Computed values

Task: estimate the DFT-PBEsol result for violarite (FeNi2S4) ((111) in-plane biaxial strain of -0.75%).
Answer: lattice constant a 9.224 Å, density 5.104 g/cm³, mean distance to the nearest neighbour 2.130 Å, shortest distance from Fe to its first shell of neighbours 2.079 Å, longest distance from Fe to its first shell of neighbours 2.080 Å and strain normal to the (111) plane 0.841 %
In experiments on unstrained FeNi2S4 (violarite, spinel type, Fd-3m), a = 9.464 Å (298 K, X-ray diffraction). In experiments on unstrained FeNi2S4 (violarite, Fd-3m), the density is 4.8 g/cm³.

Task: estimate the DFT-PBEsol result for BaHf2W2S6 in P4/mmm.
Answer: lattice constant a 4.812 Å, lattice constant c 9.315 Å, density 8.116 g/cm³ and mean distance to the nearest neighbour 2.509 Å

Q: What does DFT-PBE give for K2BaSi4 in Ima2 (+1.5% biaxial strain in the (001) plane)?
A: The lattice constant a is 10.19 Å, the lattice constant b is 19.48 Å, the lattice constant c is 8.865 Å, the density is 2.475 g/cm³, the mean distance to the nearest neighbour is 2.815 Å and the shortest distance from Si to its first shell of neighbours is 2.409 Å.

Task: estimate the DFT-PBE result for Ta2NbCrN4 in P3m1 (+2.4% biaxial strain in the (0001) plane) (remark: doubtful).
Answer: lattice constant a 3.271 Å, lattice constant c 10.99 Å, density 9.177 g/cm³, mean distance to the nearest neighbour 1.963 Å, shortest distance from N to its first shell of neighbours 1.889 Å and longest distance from N to its first shell of neighbours 2.169 Å

Q: What does PBE+D3(BJ) give for HfPtS4 in P2/m (+2% biaxial strain in the (100) plane)?
A: The lattice constant a is 5.521 Å, the lattice constant b is 3.668 Å, the lattice constant c is 6.001 Å, the density is 6.862 g/cm³, the mean distance to the nearest neighbour is 2.454 Å and the shortest distance from S to its first shell of neighbours is 2.429 Å.

Q: What does PBE+D3(BJ) give for BiPN2Cl4 in Cm?
A: The lattice constant a is 6.620 Å, the lattice constant b is 11.34 Å, the lattice constant c is 5.337 Å, the density is 3.397 g/cm³, the mean distance to the nearest neighbour is 1.978 Å and the β of the conventional cell is 90.97 °.

Q: What does DFT-PBE give for PrLaNi2Ge4 in Immm?
A: The lattice constant a is 4.314 Å, the lattice constant b is 8.714 Å and the lattice constant c is 16.41 Å.

Task: estimate the DFT-PBEsol result for BaPbSn2S4 in C2/m ((010) in-plane biaxial strain of +1.5%).
Answer: lattice constant a 14.09 Å, lattice constant b 4.162 Å, lattice constant c 7.512 Å, density 5.450 g/cm³, mean distance to the nearest neighbour 2.851 Å and shortest distance from Pb to its first shell of neighbours 2.963 Å

Task: estimate the DFT-PBE result for ordered Ge0.5Si0.5O2 in Cmmm ([100] axis strained uniaxially by -2%).
Answer: lattice constant a 6.004 Å, lattice constant b 6.187 Å, lattice constant c 2.822 Å, density 5.219 g/cm³, mean distance to the nearest neighbour 1.807 Å and shortest distance from O to its first shell of neighbours 1.780 Å

Q: What does DFT-PBE give for SrCa2F6 in I4/mmm ((001) in-plane biaxial strain of -1%)?
A: The lattice constant a is 3.934 Å, the lattice constant c is 17.05 Å, the density is 3.548 g/cm³, the mean distance to the nearest neighbour is 2.408 Å, the shortest distance from F to its first shell of neighbours is 2.396 Å and the longest distance from F to its first shell of neighbours is 3.034 Å.

Q: What does DFT-PBEsol give for Ag2PdPbO4 in I-4m2?
A: The lattice constant a is 4.509 Å, the density is 9.182 g/cm³ and the mean distance to the nearest neighbour is 2.176 Å.

Task: estimate the DFT-PBEsol result for Li2La2Ti3S10 in I4/mmm (pressure: 4 GPa).
Answer: lattice constant a 4.697 Å, lattice constant c 27.62 Å, density 4.119 g/cm³, mean distance to the nearest neighbour 2.383 Å and mean distance from the S site to its first shell of neighbours 2.345 Å

Task: estimate the PBE+U result for Li4RuMnO6 in C2.
Answer: lattice constant a 5.072 Å, lattice constant b 8.953 Å, lattice constant c 5.090 Å and β of the conventional cell 108.2 °

Task: estimate the DFT-PBEsol result for ordered CuIn0.5Al0.5O2 in P-3m1 ((0001) in-plane biaxial strain of -0.8%).
Answer: lattice constant a 3.044 Å, lattice constant c 11.58 Å, density 5.946 g/cm³, mean distance to the nearest neighbour 1.893 Å, shortest distance from Al to its first shell of neighbours 1.979 Å and longest distance from Al to its first shell of neighbours 1.979 Å

Q: What does PBE+U give for K2Y2V3O10 in I4/mmm?
A: The lattice constant a is 3.903 Å and the lattice constant c is 28.63 Å.

Q: What does DFT-PBE give for tetragonal BaTiO3 in P4mm?
A: The lattice constant a is 3.996 Å, the lattice constant c is 4.227 Å, the density is 5.735 g/cm³, the mean distance to the nearest neighbour is 2.093 Å, the shortest distance from Ti to its first shell of neighbours is 1.815 Å and the longest distance from Ti to its first shell of neighbours is 2.009 Å.
Measurements on it find a = 3.992, c = 4.036 Å (tetragonal, bulk) and a density of 5.9988 g/cm³ (tetragonal, single crystal, 298 K).

Q: What does DFT (LDA) give for Ag2CuSn in P21/m (+3% biaxial strain in the (100) plane)?
A: The lattice constant a is 4.659 Å, the lattice constant b is 4.622 Å, the lattice constant c is 6.163 Å, the density is 9.960 g/cm³, the mean distance to the nearest neighbour is 2.696 Å and the shortest distance from Ag to its first shell of neighbours is 2.666 Å.

Task: estimate the DFT (r2SCAN) result for TiSiN2O in P21 (+3% biaxial strain in the (001) plane).
Answer: lattice constant a 5.753 Å, lattice constant b 5.171 Å, lattice constant c 5.533 Å, density 2.752 g/cm³, mean distance to the nearest neighbour 1.721 Å and shortest distance from Si to its first shell of neighbours 1.642 Å

Task: estimate the DFT-PBEsol result for CaS3 in Pmm2 (pressure: 2 GPa) (remark: doubtful: the k-mesh, or the interpolation on it, may be too coarse).
Answer: lattice constant a 4.163 Å, lattice constant b 5.072 Å, lattice constant c 3.799 Å, density 2.821 g/cm³, mean distance to the nearest neighbour 2.451 Å and shortest distance from Ca to its first shell of neighbours 2.783 Å

Task: estimate the DFT-PBEsol result for Cd3Zn3S5Se in P3m1.
Answer: lattice constant a 3.977 Å, lattice constant c 19.68 Å, density 4.758 g/cm³ and mean distance to the nearest neighbour 2.381 Å

Task: estimate the DFT (LDA) result for Nb2O5 in I4/mmm.
Answer: lattice constant a 5.197 Å, lattice constant c 9.576 Å, density 3.414 g/cm³ and mean distance to the nearest neighbour 1.895 Å
Measurements on Nb2O5 (phase not stated) find a density of 4.47 g/cm³ (given as specific gravity).

Task: estimate the r²SCAN+D3(BJ) result for ordered BeI1.25Br0.75 in P1 (pressure: 1.5 GPa).
Answer: lattice constant a 6.659 Å, lattice constant b 6.670 Å, lattice constant c 8.038 Å, density 4.405 g/cm³, mean distance to the nearest neighbour 2.274 Å and shortest distance from Be to its first shell of neighbours 2.183 Å

Task: estimate the DFT-PBE result for zinc-blende GaP in F-43m.
Answer: lattice constant a 5.506 Å, density 4.007 g/cm³ and mean distance to the nearest neighbour 2.384 Å
Experimentally, GaP (F-43m) has a = 5.451 Å (cubic, 300 K) and a density of 4138 kg/m³, or 4.138 g/cm³ (zincblende, 298 K).

Task: estimate the r²SCAN+rVV10 result for HfGeTi2O8 in Pmm2.
Answer: lattice constant a 3.095 Å, lattice constant b 3.684 Å, lattice constant c 11.44 Å, density 6.048 g/cm³ and mean distance to the nearest neighbour 1.887 Å